{"formula": "Ba₈Cu₃Au₃Zn₂", "sg": "P1", "xc": "DFT (r2SCAN)", "density of states within about 0.4 eV of the Fermi level [states/eV per atom]": 0.751, "energy relative to the Fmm2 order with 100% unlike pairs [meV/atom]": 1.138}
{"formula": "Y5S7", "sg": "C2/m", "xc": "r²SCAN+D3(BJ)", "density of states within about 0.4 eV of the Fermi level [states/eV per atom]": 0.166}
{"formula": "BaVNiAs2", "sg": "I-4m2", "case": "spins parallel", "xc": "SOGGA", "density of states within about 0.4 eV of the Fermi level [states/eV per atom]": 0.584, "spin polarisation near the Fermi level [%]": 39.16, "largest spin moment on one atom [μB]": 1.102}
{"formula": "Pt₄CoCuAl₆", "sg": "I4/mmm", "case": "-0.5% (001) biaxial strain", "xc": "DFT (PBEsol)", "density of states within about 0.4 eV of the Fermi level [states/eV per atom]": 0.357, "energy relative to the unstrained cell [meV/atom]": 0.230, "mean in-plane stress, positive in tension [GPa]": -0.705}
{"formula": "TiNb₃Co₈", "sg": "P3m1", "xc": "WC", "density of states within about 0.4 eV of the Fermi level [states/eV per atom]": 1.459, "spin polarisation near the Fermi level [%]": -4.62, "largest spin moment on one atom [μB]": 0.409}
{"formula": "Hf3NbAl12", "sg": "Im-3m", "case": "on the lattice of Ti3NbAl12", "xc": "hybrid DFT (HSE06)", "density of states within about 0.4 eV of the Fermi level [states/eV per atom]": 0.394}
{"formula": "Ge5Si10C", "sg": "P3m1", "case": "-1% biaxial strain in the (0001) plane", "xc": "GFN1-xTB (tight binding)", "density of states within about 0.4 eV of the Fermi level [states/eV per atom]": 0.151, "energy relative to the unstrained cell [meV/atom]": 2.491, "mean in-plane stress, positive in tension [GPa]": -1.911}
{"formula": "W2Au10Zn3Pd", "sg": "Amm2", "case": "-1.5% biaxial strain in the (001) plane", "xc": "DFT (r2SCAN)", "density of states within about 0.4 eV of the Fermi level [states/eV per atom]": 0.449, "energy relative to the unstrained cell [meV/atom]": 3.083, "mean in-plane stress, positive in tension [GPa]": -2.007}
{"formula": "LuLa3O", "sg": "Pm-3m", "xc": "PBEsol+SOC", "density of states within about 0.4 eV of the Fermi level [states/eV per atom]": 0.909}
{"formula": "Hf3Ta2WN6", "sg": "P3m1", "case": "+3% uniaxial strain along [11-20], other dimensions held", "xc": "DFT (PBEsol)", "density of states within about 0.4 eV of the Fermi level [states/eV per atom]": 0.344, "energy relative to the unstrained cell [meV/atom]": 16.16, "uniaxial stress, positive in tension [GPa]": 15.83}
{"formula": "RuTeCl", "sg": "P1", "xc": "N12", "density of states within about 0.4 eV of the Fermi level [states/eV per atom]": 0.512}
{"formula": "Sr₃Pd₇Cu₂", "sg": "R3̄m", "case": "at a pressure of 2.5 GPa", "xc": "r²SCAN+D3(BJ)", "density of states within about 0.4 eV of the Fermi level [states/eV per atom]": 0.366}